First-principles data

* Mg3CrO4(SO4)2 (space group #141): DFT-r2SCAN crystallographic density Dx 3.34 g/cc, atomization energy per atom 4.79 eV/atom
* La2NiHfO6 (110) (space group #14): r2SCAN+U surface energy γ 1.4 J m⁻²
* beta-Bi2O3: G0W0@r2SCAN (with r2SCAN's spin-orbit coupling added) calculated direct bandgap Eg,dir (G0W0 with SOC) 2.76 eV, calculated energy difference between the lowest direct and fundamental quasiparticle gaps (G₀W₀ including spin–orbit coupling) 0.00 eV
* BiSbTeS2 (space group #62): r2SCAN+D4 crystallographic density Dx 6.25 g/cc, decomposition energy (negative if stable) 50 meV atom⁻¹
* MnZr3Se7 (space group P-3): r2SCAN+rVV10 mean surface energy of the equilibrium morphology 0.50 J m⁻², largest {hkl} Wulff area fraction 37 %, flatness of the crystal's equilibrium form 2.09, elongation of the equilibrium morphology 1, sphericity of the equilibrium crystal shape 0.84, formation energy of a 5-nanometer particle -1.328 eV/atom
* Li2Co2Ga3 (space group #139): r2SCAN+rVV10 net magnetization 0.0 μ_B/atom
* NiCu2Sn4 (10-1) (space group #12), slab: large: RPBE ΔE_H (RPBE) 0.19 eV, CO adsorption energy using the revised PBE functional of Hammer, Hansen and Nørskov -0.59 eV, energy of adsorption of H minus that of CO using the Hammer–Hansen–Nørskov revised PBE (RPBE) functional 0.78 eV
* α′-Ga2S3 (space group #9): HSEsol net magnetization 0.0 μ_B/atom
* Mn3FeTa2N6 (space group P21): DFT-r2SCAN elastic shear modulus 44 GPa, modulus of elasticity in tension 118 GPa
* MgHfAs2 (01-11) (space group #164): DFT-r2SCAN work function 4.0 eV
* Bi2MgO4 (space group #135): DFT-r2SCAN ε(0) 13
* CuBe4AlO6 (space group #194): r2SCAN+U bulk modulus K 211 GPa
* Zr2AuN (space group P63/mmc): DFT-r2SCAN V/N 16 A^3/atom
* BaAg2O4 (space group I41/a): DFT-r2SCAN net magnetization 0.0 μ_B/atom
* NaBa4Lu3H6O6 (space group R-3): r2SCAN+U ΔSCF, scaled to measurement estimated energy of the first Ce³⁺ 4f–5d absorption band 2.20 eV
* BaGeSiO5 (space group #33): a search for surface states (r2SCAN) calculated energy by which filled surface states extend into the bandgap 0.14 eV
* Cs2Zr7Ta2C6Bi4 (space group P-3): DFT-r2SCAN elastic shear modulus 29 GPa, modulus of elasticity in tension 71 GPa
* TlGa3(BO3)4 (space group #155): r2SCAN+rVV10 V/N 9 A^3/atom
* PaOI3 (space group C2/m), (001) surface: r2SCAN+rVV10 surface energy γ 0.1 J m⁻²
* Cu3VTe4 (space group #156): r2SCAN+rVV10 net magnetization 0.0 μ_B/atom
* FeB-type MnB (210) (space group #62): DFT-r2SCAN (remark: on (210), O next to Mn, H to B and Mn) activation barrier Ea for dissociative adsorption of H2O(g) calculated with the r2SCAN functional 0.30 eV, r2SCAN activation energy for dissociation of adsorbed H2O 0.94 eV, energy of the H2O dissociation transition state with the r2SCAN functional 0.3 eV, EFS(H2O dissociation, adjacent fragments, r²SCAN) -0.35 eV
* ordered GaSe0.75S0.25 (space group #186): r2SCAN+rVV10 formation energy from the elements -0.7 eV/atom
* La3AsP2 (space group #164): r2SCAN+rVV10 bulk modulus K 76 GPa
* Cs2VSe3 (space group #12): r2SCAN+rVV10 V/N 36 A^3/atom